| Crystal | Case | Theory | Remark | Oxygen-17 quadrupolar coupling C_Q [MHz] |
|---|---|---|---|---|
| amorphous InGaZnO4 (cooled at 3 K/ps) | O atom (bonded to 2 Ga and 1 Zn; 3.49 Å from the defect) at an O vacancy holding two H (charge +2; as one H on metal and a hydroxyl; the missing O was bonded to 2 In and 1 Ga; nearest metals Ga at 1.9 Å, In at 2.0 Å, In at 2.3 Å, Ga at 3.3 Å and Zn at 3.6 Å) | HSE06 on r²SCAN geometries | such values missed their lab check; a learned potential made the glass | 5.55 |